First-principles data

[r2SCAN] GeSi7O16 (Immm): formation energy from the elements = -2.73 eV/atom
[HSE06] Mg₂CdSe₂S (Cmc2₁): formation energy from the elements = -1.23 eV/atom
[r2SCANh] ordered Hf₀.₈₇₅Ti₀.₁₂₅O₂ (P1): formation energy from the elements = -3.74 eV/atom
[r2SCAN] TlNi3O6 (Cmcm): formation energy from the elements = -0.97 eV/atom
[r2SCAN] Sc₂AlB₂ (P6̄m2): formation energy from the elements = -0.63 eV/atom
[r2SCAN+rVV10] Ag₂HgGeTe₄ (I4̄2m): formation energy from the elements = -0.08 eV/atom
[r2SCAN] MgAuIn (P6̄2m): formation energy from the elements = -0.42 eV/atom
[r2SCAN] MnCo₃Ga₄ (Cm): formation energy from the elements = -0.12 eV/atom
[r2SCAN] Cu3Ga3SiSe8 (P-4): formation energy from the elements = -0.56 eV/atom
[r2SCAN+rVV10] Sc₂(SeO₃)₃ (P6₃/m): formation energy from the elements = -1.97 eV/atom; vs measured: Sc2(SeO3)3 (amorphous): formation enthalpy -660.91 kcal/mol, or -2.0471 eV/atom (298 K, solution calorimetry)
[r2SCAN+rVV10] ScAsTe (Pnma): formation energy from the elements = -1.14 eV/atom
[r2SCAN] Y₄SiTe₃ (Cmmm): formation energy from the elements = -1.48 eV/atom
[r2SCAN] Mg₂GeO₄ (Fd3̄m), NSP calculation: formation energy from the elements = -2.57 eV/atom
[r2SCAN] Nd₃AlGe₃ (Imm2): formation energy from the elements = -0.84 eV/atom
[r2SCAN] Gd₂Te₃ (Pnma): formation energy from the elements = -1.64 eV/atom
[r2SCAN] KNb3O8 (Cmcm): formation energy from the elements = -2.85 eV/atom